r2SCAN+rVV10 gives a free-standing (101) slab of polar orthorhombic (Pca21) HfO<sub>2</sub> with 8 cation layers (bulk P ∥ c, 1 × [substitutional N_O on the +P face, H⁺(ads) on the −P face] per 36 Å² cell) (remark: not checked against measurements) a mean cation Bader charge in cation layer 7 (counted from the polarization's positive face) of 2.66 e and a mean cation Bader charge in cation layer 8 (counted from the polarization's positive face) of 2.60 e.

r2SCAN+rVV10 predicts that a free-standing (011) slab of polar orthorhombic (Pca21) Hf<sub>0.5</sub>Zr<sub>0.5</sub>O<sub>2</sub> with 8 cation layers (polar axis c, Hf and Zr in alternate planes, at +3% biaxial strain, bare, faces named by its polarization as cut) (remark: not checked against measurements; the film left that phase as it relaxed, and what it became depends on the search) has a mean cation Bader charge in cation layer 7 (counted from the polarization's positive face) of 2.63 e and a mean cation Bader charge in cation layer 8 (counted from the polarization's positive face) of 2.61 e.

r2SCAN+rVV10 gives a free-standing (110) slab of polar orthorhombic (Pca21) ZrO<sub>2</sub> with 8 cation layers (polarization along c, fluorine substituted for oxygen 2:1 on both surfaces, 3 O replaced per surface per 37 Å² cell) (remark: not checked against measurements; it may have no barrier to the lower form; only metastable) a mean cation Bader charge in cation layer 7 (counted from the face with the higher vacuum level) of 2.71 e and a mean cation Bader charge in cation layer 8 (counted from the face with the higher vacuum level) of 2.76 e.